Simulation summary

* methyl-functionalized amorphous SiO<sub>2</sub> (model of SiOCH) with 2.8 Si-CH<sub>3</sub>/nm² and 1.4 OH/nm², reaction O-H* + SiHCl3 → O-SiHCl2* + HCl, surface cell area 1.45 nm², p = 10 Pa: transition-state theory on rev-vdW-DF2//r²SCAN+rVV10 (remark: this method missed its lab check on sticking probabilities; a higher saddle may lie on the way; one patch of a glass that a learned potential made; the slab may have a lower form) Arrhenius activation energy of the reaction from the adsorbed state (250 °C) 0.86 eV, log10 of the rate constant of the reaction from the adsorbed state in s⁻¹ (250 °C) 2.9, log10 of the reverse rate constant in s⁻¹ (250 °C) 0.2, log10 of the reaction probability per collision (250 °C) -9.7